First-principles data

[r²SCAN with spin–orbit coupling] CdGa2SnAs4 [I-42m, tetragonal] (remark: The undoped crystal's own electrons and holes change the coefficient by 10 μV/K or more up to 10¹⁹ per cm³ at 600 K and up to 10¹⁹ at 900 K, and the second set's often at heavier doping and lower temperature too. Those values, of which some even have their sign reversed, hang on the gap, and on giving electrons and holes the same relaxation time. r2SCAN usually makes a gap too narrow. HSE06 gives these bands a gap of 0.57 eV): Seebeck coefficient α at room temperature without doping = -289 μV/K, Seebeck coefficient α at 600 K without doping = -150 μV/K, Seebeck coefficient α at 900 K without doping = -107 μV/K
[HSE06 with spin–orbit coupling] CuVO4 [Imma, orthorhombic]: intrinsic a-axis thermopower at 900 K = 285 μV/K, undoped b-axis Seebeck coefficient at 900 K = 212 μV/K, thermopower S (undoped, c direction, 900 K) = 962 μV/K
[HSE06 with spin–orbit coupling] MgBeSi2As4 [I-4, tetragonal]: Seebeck coefficient α at 900 K without doping = -232 μV/K
[r²SCAN with spin–orbit coupling] AgScSeS [R3m]: Seebeck coefficient α at 900 K without doping = 29 μV/K
[r²SCAN with spin–orbit coupling] BiGaO2S [P4mm, tetragonal]: intrinsic a-axis thermopower at 900 K = -381 μV/K, thermopower S (undoped, c direction, 900 K) = -824 μV/K
[r²SCAN with spin–orbit coupling] YbAuBi [P6_3mc, hexagonal] (remark: The undoped crystal's own electrons and holes change the coefficient by 10 μV/K or more up to 10²¹ per cm³ at 300 K, up to 10²¹ at 600 K and up to 10²¹ at 900 K, and the second set's often at heavier doping and lower temperature too. Those values, of which some even have their sign reversed, hang on the overlap, and on giving electrons and holes the same relaxation time. r2SCAN can close a real gap): Seebeck coefficient α at room temperature without doping = -87 μV/K, Seebeck coefficient α at 600 K without doping = -105 μV/K, Seebeck coefficient α at 900 K without doping = -96 μV/K
[r²SCAN with spin–orbit coupling] Cu2CdSiS4 [Pmn21]: intrinsic a-axis thermopower at 900 K = -525 μV/K, undoped b-axis Seebeck coefficient at 900 K = -702 μV/K, thermopower S (undoped, c direction, 900 K) = -658 μV/K
[r²SCAN with spin–orbit coupling] Cu2AuAsSe4 [I-42m, tetragonal] (remark: The undoped crystal's own electrons and holes change the coefficient by 10 μV/K or more up to 10²¹ per cm³ at 300 K, up to 10²¹ at 600 K and up to 10²¹ at 900 K, and the second set's often at heavier doping and lower temperature too. Those values hang on the overlap, and on giving electrons and holes the same relaxation time. r2SCAN can close a real gap): Seebeck coefficient α at room temperature without doping = 24 μV/K, Seebeck coefficient α at 600 K without doping = 36 μV/K, Seebeck coefficient α at 900 K without doping = 42 μV/K